GeBi2Te4 (space group R-3m), sheet, 1 layer by rev-vdW-DF2 → average nearest-neighbour interatomic distance 3.036 angstrom, thickness t measured between outermost atomic centres 11.07 angstrom, a-axis length 4.332 angstrom